Task: estimate the HSEsol result for a sheet of WS2 (two layers, parallel, S over S).
Answer: calculated VBM–CBM gap 2.25 eV

Q: What does DFT-PBE give for Zr₄CN₃ (C2/m, monoclinic)?
A: The calculated VBM–CBM gap is 0.00 eV.

Task: estimate the DFT-PBEsol result for Ba2Ag2BiAs (P-3m1) (2 + 2 superlattice).
Answer: calculated VBM–CBM gap 0.00 eV

Q: What does r²SCAN0 give for In₆P₅As (Cm, monoclinic)?
A: The calculated VBM–CBM gap is 2.28 eV.

Q: What does WC give for Nb4CNO2 (R-3m) (1 + 1 superlattice)?
A: The calculated VBM–CBM gap is 0.00 eV.

Task: estimate the HSE06@PBE result for a free-standing 2D crystal of molybdenum ditelluride (MoTe₂) (bilayer, parallel stacking, Te over Te) (remark: doubtful: the step to a band edge, which was taken from another method's bands, may not hold here).
Answer: calculated VBM–CBM gap 1.51 eV

Q: What does PBE+D3(BJ) give for ordered ZnSe₀.₂₅S₀.₂₅Te₀.₅ (P3m1, trigonal) (SL with (m, n) = (1, 1))?
A: The calculated VBM–CBM gap is 0.40 eV.

Task: estimate the DFT-PBE result for Mn₂FeCoPt₂Ni₂ (P4mm, tetragonal) (SL with (m, n) = (1, 1)).
Answer: calculated VBM–CBM gap 0.00 eV